formula & symmetry & theory & average volume per atom [Å³/atom] \\
\hline
Sc$_{2}$NbAlB$_{8}$ & P6/mmm, hexagonal & r2SCAN & 9 \\